Computed values

Compound & Space group & Case & observed & Method & Remark & Result \\
\hline
AgSb2Te4 & R-3m & (0001) surface & - & r2SCAN+D4 & - & surface formation energy 0.15 J m-2 \\
cubic Ba$_2$O$_6$SeSr & Fm$\bar{3}$m & - & - & DFT-r2SCAN & - & bulk elastic modulus 116 GPa \\
cubic Li$_2$PdSb & F$\bar{4}$3m & - & - & r2SCAN+rVV10 & - & formation energy from the elements -0.68 eV per atom \\
rhombohedral LiS$_2$Sc & R$\bar{3}$m & - & - & HSE06 with spin-orbit coupling & - & minimum direct gap minus fundamental gap from HSE06 with spin-orbit coupling 1.16 eV; E$_g$(HSE06) − E$_g$(HSE06+SOC) 0.04 eV \\
Cd2SnAs4 & Pnma & (001) surface & - & RPBE & - & RPBE ΔE$_{ads}$(*O) 1.17 eV; RPBE-calculated adsorption energy E$_{ads}$ for CO -0.03 eV; E$_{ads}$(O) − E$_{ads}$(CO) (RPBE) 1.20 eV \\
tetragonal Al$_2$TiZn & P4/mmm & (111) face & - & DFT-r2SCAN & on (111), N next to Al and Ti, H to Ti & E$_a$(NH$_3$* dissociation, r2SCAN) 1.00 eV; E$_a$(NH$_3$(g) dissociative adsorption, r2SCAN) 0.24 eV; NH$_3$ dissociation TS energy (r2SCAN) 0.24 eV \\
tetragonal Au$_5$Pd$_2$Zn & P4mm & - & - & DFT-r2SCAN & - & shear elastic modulus 32 GPa; elastic modulus 89 GPa \\
monoclinic N$_6$Zn & P2$_1$/c & - & - & r2SCAN+rVV10 & - & theoretical density 2.66 g cm⁻³; formation energy with respect to competing phases 405 meV atom⁻¹; crystal binding energy relative to isolated atoms 4.00 eV per atom \\
stannite CuGaSe$_4$Zn$_2$ & - & - & - & DFT-HSE06 & - & computed smallest direct band-gap energy E$_g$,dir 1.86 eV; computed band gap in the presence of spin-orbit coupling 1.78 eV \\
orthorhombic AlAs$_3$Ca$_3$ & Pnma & start: r²SCAN & - & G₀W₀@r2SCAN & - & lowest direct QP gap from one-shot GW starting from r2SCAN 1.77 eV; minimum direct gap minus fundamental gap from G0W0 on top of r2SCAN 0.00 eV \\
hexagonal Ge$_2$Ti & P6$_2$22 & (11$\bar{2}$0) face & - & DFT-r2SCAN & - & surface formation energy 1.43 J m-2 \\
orthorhombic perovskite O$_3$SrU & - & - & - & DFT-r2SCAN & - & elongation of the Wulff polyhedron 1; flatness of the Wulff polyhedron 1.004; weighted surface energy of the Wulff shape 0.78 J m-2; formation energy ΔE$_f$ for a 5 nm crystallite -3.314 eV per atom \\
orthorhombic BaGa$_2$Se$_4$ & Cccm & - & - & an estimate of Ce³⁺'s light (r2SCAN+U ΔSCF and a learned potential's force constants, scaled to measurement) & - & est. Ce(III) 5d-to-4f transition energy in emission 2.86 eV \\
Hf4RhCu & P4/mmm & - & - & r2SCAN+rVV10 & - & shear elastic modulus 63 GPa; elastic modulus 165 GPa \\
hexagonal Ga$_5$Mg & P6/mmm & - & - & r2SCAN+rVV10 & - & theoretical density 5.37 g cm⁻³; formation energy with respect to competing phases 219 meV atom⁻¹; crystal binding energy relative to isolated atoms 2.69 eV per atom; electronic DOS g(E$_F$) 0.37 per eV per atom \\
Gd2S3-type O$_3$Sc$_2$ & - & - & O3Sc2 (Ia-3): Young's modulus = 225 GPa (ceramic); O3Sc2 (cubic, Ia-3): shear modulus = 90 GPa (293 K) & DFT-r2SCAN & - & shear elastic modulus 82 GPa; elastic modulus 213 GPa \\